Computed values

Formula	System	Method	Remark	Result
gas-phase reaction LaCp3 + H2O → LaCp2(OH) + CpH	-	ωB97M(2)//PBE0-D3(BJ)	not checked against measurements; the saddle lies below the separated products; the barrier from the reactants' complex may be much higher	activation enthalpy at 298 K (one step, from separated reactants) 36.2 kJ/mol
OH-terminated amorphous Al<sub>2</sub>O<sub>3</sub> (7.2 OH nm⁻²)	reaction Zr(NMe2)4 → Zr(NMe2)3* + NMe2* (Zr(NMe2)4 = tetrakis(dimethylamido)zirconium), 1.11 nm² supercell, gas pressure 10 Pa	transition-state theory on HSE06-D3(BJ)//r2SCAN+rVV10	r2SCAN+rVV10 missed its lab check on sticking probabilities; crowded by its periodic images; includes a surface proton's move; one patch of a glass that a learned potential made; other bonds change too; the product can fall back, so it assumes a further step that takes 1 s; the saddle may be that of another motion; the slab has a lower form; with estimated vibrations	log10 of the net rate per site in s⁻¹, ignoring competing reactions (150 °C) -9.6; log10 of the net rate per site in s⁻¹, ignoring competing reactions (250 °C) -8.6; log10 of the net rate per site in s⁻¹, ignoring competing reactions (350 °C) -10.5; log10 of the net rate per site in s⁻¹, ignoring competing reactions (450 °C) -12.0
O vacancy near the interface of monoclinic HfO<sub>2</sub>(001) on amorphous SiO<sub>2</sub>	1.5 Å from interface 1, on the monoclinic HfO<sub>2</sub> side	HISS	one site in one model; one charge is only metastable; the same calculation in HSE06 missed its lab check	transition level above valence band of monoclinic HfO2 (-1/-2) 6.81 eV
Si(111), with one H on each top Si atom	etch step (*Si)SiHCl2 + HF(g) → *SiH + SiHCl2F(g) (HF breaking the last Si-Si back bond), 1.15 nm² cell	RPBE//r2SCAN+rVV10	r2SCAN+rVV10 missed its lab check on barriers	activation barrier (from the adsorbed state) 1.57 eV; transition-state energy (relative to the separated reactants) 1.55 eV; reverse barrier (from the adsorbed products) 2.81 eV